Computed values

Ge in P42/mnm, (100) surface, 11.2 Å film, hydrogen-capped by HSE06 -> slab thickness between the outermost non-H nuclei 10.10 Å, d_min (non-H atoms only) 2.431 Å